Calculated properties

With r²SCAN+rVV10, we obtain for Hf(NMe2)4 adsorbed on bare tetragonal SrTiO3(001), TiO2-ended (coverage 0.83 per nm², reacted: split into HfC6H18N3 (on O and Ti) and C2H6N (on Ti), 1 Hf-N bond opened) (remark: not checked against measurements; the real surface's reconstruction is left out; other products may be lower) a reactive adsorption energy from the gas (negative if exothermic) of -5.47 eV.

With LAK on r²SCAN geometries, we obtain for a Zn atom (bonded to 4 O at 1.83 to 2.07 Å) in amorphous In-Zn oxide (In:Zn = 1:2) (defect-free, quenched sample 6) (remark: such values missed their lab check; a learned potential made the glass) a nuclear quadrupole coupling constant C_Q of ⁶⁷Zn of -28.6 MHz.

Calculations on a recoiling Ga atom in InGaAs$_{2}$ (CuAu-ordered zinc blende, PKA bonded to 4 As, 144-atom supercell, 0 K, recoil along [-0.61 -1 0.69], 12° from the nearest bond direction, impact parameter 0.5 Å to the As atom 2.4 Å ahead, single trajectory at E$_{PKA}$ = 15.7 eV) with r²SCAN molecular dynamics yield a PKA displacement magnitude Δr(t = 58.98 fs) of 1.34 Å, a PKA displacement magnitude Δr(t = 87.72 fs) of 1.51 Å, a PKA displacement magnitude Δr(t = 132.87 fs) of 1.66 Å, a PKA displacement magnitude Δr(t = 192.89 fs) of 1.56 Å, a PKA displacement magnitude Δr(t = 290.39 fs) of 0.99 Å and a PKA displacement magnitude Δr(t = 440.39 fs) of 0.61 Å.

With r2SCAN, we obtain for a free-standing 0.61 nm diameter [10-10] nanowire of Ni$_{2}$Al$_{3}$ (P$\bar{3}$m1) (15 atoms/cell, cell formula Al$_{9}$Ni$_{6}$) a density of states at the Fermi level of 0.239 states/(eV atom).